First-principles data

## C on Si's site near the interface of SiO2 on 4H-SiC(11-20), 2.0 Å into the amorphous SiO2 from interface 2, at a site bonded to 1 C + 3 O
TASK results
remark: one site in one model; the same calculation in HSE06 missed its lab check
trap energy E<sub>T</sub> − E<sub>V</sub> for the +1/0 transition, with E<sub>V</sub> of 4H-SiC: 0.78 eV

## extra oxygen atom in an interstitial position near the Al<sub>2</sub>O<sub>3</sub>/SiC(0001) boundary (4H polytype), 0.4 Å into the amorphous Al2O3 from interface 2, the C face, (000-1), of 4H-SiC against Al2O3, bonded to 3 Si at charge +2, bonded to 2 Al + 1 C at charge -2
r²SCAN results
remark: one site in one model; includes a wider rearrangement of the stack; the defect moves or rebonds away from this site; its depth differs with its charge; the same calculation in HSE06 missed its lab check
trap energy E<sub>T</sub> − E<sub>V</sub> for the +2/-2 transition, with E<sub>V</sub> of 4H-SiC: 0.77 eV